Computed values

formula, space group, system, method, vacuum work function [eV]
V3P, I-4, "(110) surface, 13.1 Å film", optB88-vdW, 4.18
AgLaMgSi2, "I-4m2, tetragonal", "(100)-oriented surface, 6.4 Å film", GGA-PBEsol, 3.92
Co5Ir2, "R-3m, rhombohedral", "(11-20)-oriented surface, 5.2 Å film", optB88-vdW, 4.63
BaIrRhB2, I-4m2, "(100) surface, 7.8 Å film", r²SCAN+SOC, 3.67
Co2AgSn4, R-3m, "(10-11) surface, 7.1 Å film", r²SCAN, 4.42
CrS8Sb3, "R-3m, rhombohedral", "isolated sheet, 2 layers", rVV10, 5.74
BCCuY, "P4/nmm, tetragonal", "(100)-oriented surface, 3.5 Å film", LDA, 3.78
Ga3Ir2Pd, "P4/mmm, tetragonal", "(110)-oriented surface, 10.3 Å film", v2-sregTM, 4.94